DFT results

DFT (PBE) run on rock-salt lead(II) telluride in Fm-3m, neutral tellurium vacancy, in the tellurium-rich limit, using a cell of 32 atoms (remark: doubtful) finished: defect formation energy = 2.13 eV
HSE06+D4 run on monoclinic Be2AlGa3O8 in Pm finished: calculated band gap = 4.73 eV
rigid-ion Morse (force field) run on trigonal ScAl3O6 in P-3m1 finished: volume = 9.5 Å³ per atom
r2SCAN meta-GGA run on TaWSe4, neutral tungsten vacancy in a sheet, simulation box of 36 atoms finished: work function = 5.49 eV